Simulation summary

At the HSE06 level, the (10-10) Rb2LiRhBr6 surface (space group P-3m1, no. 164) (6.3 Å thick film) shows an ionization potential of 6.32 eV. According to OFR2, a neutral Zn vacancy (site 6 of 8) in Zn8SSe4Te3 (space group Pm, no. 6) (vs. pure elements, 32 atoms/cell) (remark: doubtful: it includes the strain energy of another functional's geometry) has a ΔEf of 2.93 eV. At the r2SCAN level, a neutral Pt vacancy in NbPt (space group P4/mmm, no. 123) (supercell size: 32 atoms) shows a mean radial shift ⟨Δr⟩ of the defect's first neighbours (negative if inward) of -0.031 Å and a largest displacement of a host atom of 0.055 Å. According to PBEsol+SOC, a neutral Ge vacancy in Sn2Ge3SiN8 (space group R3m, no. 160) (supercell size: 28 atoms) has a total spin magnetic moment of the cell of 3.975 μB, a max. atomic spin moment ms of 0.501 μB and a highest atom-resolved orbital moment mL in absolute value of 0.002 μB.